Within HSE06 ΔSCF on r2SCAN geometries, an O atom (neighbours Ga at 1.90 Å (which has 4 O), In at 2.15 Å (5 O), In at 2.17 Å (5 O)) in amorphous In-Ga-Zn oxide (In:Ga:Zn = 10:1:1) (defect-free, quenched sample 7) (remark: not checked against measurements; a learned potential made the glass) is found to have an O 1s BE shift vs. mean O BE of the defect-free film of 0.20 eV.
Within DFT-HSE06, a regular Si-Si bond with added N near the interface of SiO2 on Si0.75Ge0.25(001) strained to Si (1.6 Å into the Si0.75Ge0.25 from interface 1) (remark: one site in one model; one charge is only metastable; the defect moves or rebonds away from this site; its rebonding leaves an atom further out short of a bond; this method missed its lab check) is found to have an energy of the +1/0 transition level relative to the valence-band edge of Si0.75Ge0.25 of 0.98 eV.